DFT results

| Compound | Case | Functional | Remark | Core-level In 3d binding-energy shift (relative to its element's mean in the defect-free film) [eV] |
|---|---|---|---|---|
| non-crystalline In–Ga–Zn oxide with [In]:[Ga]:[Zn] = 5:1:3 | In atom (neighbours O at 2.07, 2.10, 2.15, 2.15 and 2.23 Å; nearest metal Zn at 2.94 Å; 2.32 Å from the defect) at an O vacancy (charge +2; the missing O was bonded to 3 In and 1 Ga; nearest metals In at 2.3 Å, In at 2.3 Å, Ga at 2.5 Å, In at 2.6 Å and In at 3.4 Å) | LAK ΔSCF on r²SCAN geometries | not checked against measurements; a learned potential made the glass; without the cell's charged background, about 0.2 eV higher per unit of positive charge | 0.26 |